Simulation summary

We ran HSE06 on an interstitial sodium atom in cubic diamond (carbon) and found that its distance between Na and its nearest neighbor C in the +1 charge state is 1.72 Å and its distance between Na and its nearest neighbor C in the 0 charge state is 1.72 Å.